| Formula | Space group | Functional | Bulk modulus B [GPa] |
|---|---|---|---|
| Rb4STe | R-3m, rhombohedral | DFT (PBEsol) | 15 |